DFT results

SrGeF [C2/m] was studied in PBEsol, where its mh* (harmonic average over directions) equals 0.974 m0.

The point defect Co_Cu (12-fold site) in Hf3Cu4Si2 [P-62m] (1 out of 12) was studied in HSE06, where its ΔE_sub equals 0.54 eV.